## gaseous SbCl2(OEt), name: dichloro(ethoxo)antimony
binary-encounter-Bethe (BEB) theory on Hartree-Fock orbitals with an ωB97M-V threshold results
remark: this method missed its lab check
peak electron-impact TICS: 16.3 Å²

## gaseous BMe(OtBu), name: (tert-butoxo)(methyl)boron
binary-encounter-Bethe (BEB) theory on G0W0 levels//ωB97X-D3(BJ) results
remark: this method missed its lab check
peak electron-impact TICS: 18.4 Å²

## gaseous InMe2(OiPr), name: isopropoxodimethylindium
binary-encounter-Bethe (BEB) theory on G0W0 levels//ωB97X-D3(BJ) results
remark: this method missed its lab check
peak electron-impact TICS: 22.0 Å²

## gaseous V(NtBu)H3, name: (tert-butylimido)trihydridovanadium
binary-encounter-Bethe (BEB) theory on G0W0 levels//ωB97X-D3(BJ) results
remark: not checked against measurements
peak electron-impact TICS: 18.8 Å²
electron energy at the ionization cross section maximum: 75 eV

## gaseous RhO, name: rhodium monoxide
binary-encounter-Bethe (BEB) theory on G0W0 levels//ωB97X-D3(BJ) results
remark: not checked against measurements
peak electron-impact TICS: 8.58 Å²
electron energy at the ionization cross section maximum: 80 eV

## gaseous BCl3(thf), name: trichloro(tetrahydrofuran)boron
binary-encounter-Bethe (BEB) theory on Hartree-Fock orbitals with an ωB97M-V threshold results
remark: this method missed its lab check
peak electron-impact TICS: 21.6 Å²

## gaseous TeOF3, name: trifluorooxotellurium
binary-encounter-Bethe (BEB) theory on Hartree-Fock orbitals with an ωB97M-V threshold results
remark: this method missed its lab check
peak electron-impact TICS: 7.17 Å²

## gaseous ReO(NMe2), name: (dimethylamido)oxorhenium
binary-encounter-Bethe (BEB) theory on G0W0 levels//ωB97X-D3(BJ) results
remark: not checked against measurements
peak electron-impact TICS: 16.1 Å²
electron energy at the ionization cross section maximum: 74 eV

## gaseous BH2(OtBu), name: (tert-butoxy)borane
binary-encounter-Bethe (BEB) theory on Hartree-Fock orbitals with an ωB97M-V threshold results
remark: this method missed its lab check
peak electron-impact TICS: 14.0 Å²

## gaseous InH(OH2), name: aquahydridoindium
binary-encounter-Bethe (BEB) theory on Hartree-Fock orbitals with an ωB97M-V threshold results
remark: this method missed its lab check
peak electron-impact TICS: 7.43 Å²

## gaseous La(vinyl)3, name: trivinyllanthanum
binary-encounter-Bethe (BEB) theory on Hartree-Fock orbitals with an ωB97M-V threshold results
remark: not checked against measurements
peak electron-impact TICS: 20.5 Å²
electron energy at the ionization cross section maximum: 69 eV

## gaseous NiF(dmap), name: (1-dimethylamino-2-propoxo)fluoronickel
binary-encounter-Bethe (BEB) theory on G0W0 levels//ωB97X-D3(BJ) results
remark: not checked against measurements
peak electron-impact TICS: 21.7 Å²
electron energy at the ionization cross section maximum: 92 eV

## gaseous Al(OMe)3, name: trimethoxoaluminium
binary-encounter-Bethe (BEB) theory on Hartree-Fock orbitals with an ωB97M-V threshold results
remark: this method missed its lab check
peak electron-impact TICS: 15.3 Å²

## gaseous GaMe2(SiMe3), name: dimethyl(trimethylsilyl)gallium
binary-encounter-Bethe (BEB) theory on G0W0 levels//ωB97X-D3(BJ) results
remark: this method missed its lab check
peak electron-impact TICS: 23.7 Å²

## gaseous RhH(PF3)4, name: hydridotetrakis(trifluorophosphine)rhodium
binary-encounter-Bethe (BEB) theory on G0W0 levels//ωB97X-D3(BJ) results
remark: not checked against measurements
peak electron-impact TICS: 29.2 Å²
electron energy at the ionization cross section maximum: 105 eV

## gaseous MoCpMe(CO)3, name: tricarbonyl(cyclopentadienyl)(methyl)molybdenum
binary-encounter-Bethe (BEB) theory on G0W0 levels//ωB97X-D3(BJ) results
remark: not checked against measurements
peak electron-impact TICS: 30.2 Å²
electron energy at the ionization cross section maximum: 78 eV

## gaseous Zr(SiMe3)(OMe)3, name: trimethoxo(trimethylsilyl)zirconium
binary-encounter-Bethe (BEB) theory on G0W0 levels//ωB97X-D3(BJ) results
remark: not checked against measurements
peak electron-impact TICS: 34.1 Å²
electron energy at the ionization cross section maximum: 72 eV

## gaseous HfCl4(py), name: tetrachloro(pyridine)hafnium
binary-encounter-Bethe (BEB) theory on G0W0 levels//ωB97X-D3(BJ) results
remark: not checked against measurements
peak electron-impact TICS: 30.7 Å²
electron energy at the ionization cross section maximum: 71 eV

## gaseous SbH(NHMe)2, name: hydridobis(methylamido)antimony
binary-encounter-Bethe (BEB) theory on G0W0 levels//ωB97X-D3(BJ) results
remark: this method missed its lab check
peak electron-impact TICS: 16.9 Å²

## gaseous Ta(NH2)5, name: pentaamidotantalum
binary-encounter-Bethe (BEB) theory on G0W0 levels//ωB97X-D3(BJ) results
remark: not checked against measurements
peak electron-impact TICS: 20.7 Å²
electron energy at the ionization cross section maximum: 73 eV

## gaseous TiCl(OH)2, name: chlorodihydroxotitanium
binary-encounter-Bethe (BEB) theory on G0W0 levels//ωB97X-D3(BJ) results
remark: not checked against measurements
peak electron-impact TICS: 11.4 Å²
electron energy at the ionization cross section maximum: 80 eV

## gaseous IrCp(CO)(py), name: carbonyl(cyclopentadienyl)(pyridine)iridium
binary-encounter-Bethe (BEB) theory on G0W0 levels//ωB97X-D3(BJ) results
remark: not checked against measurements
peak electron-impact TICS: 38.3 Å²
electron energy at the ionization cross section maximum: 72 eV

## gaseous NbMe5, name: pentamethylniobium
binary-encounter-Bethe (BEB) theory on G0W0 levels//ωB97X-D3(BJ) results
remark: not checked against measurements
peak electron-impact TICS: 23.3 Å²
electron energy at the ionization cross section maximum: 68 eV

## gaseous ZnH(OMe), name: hydrido(methoxo)zinc
binary-encounter-Bethe (BEB) theory on G0W0 levels//ωB97X-D3(BJ) results
remark: this method missed its lab check
peak electron-impact TICS: 8.28 Å²